Within HSE06+D3, WTe2 (P63/mmc) is found to have a net spin moment of 0.0 μB per atom.
Within r2SCAN's bands fitted to HSE06's (with spin-orbit coupling), alpha-AgMgSb (temperature: 900, bands: hse06, carriers: holes, doping: 19) is found to have a HSE06+SOC band gap of the bands used of 0.32 eV.
Bi2ZnO6 (P42/mnm) was studied in DFT-r2SCAN, where its net spin moment equals 0.0 μB per atom.
Within HSE06, on the structure from r2SCAN+rVV10, of the electrons alone, at long wavelengths, the calcium bismuth telluride CaBi2Te4 (R-3m) is found to have a HSE06 refractive index of 3.680 and an optical birefringence from the HSE06 hybrid functional of 0.664.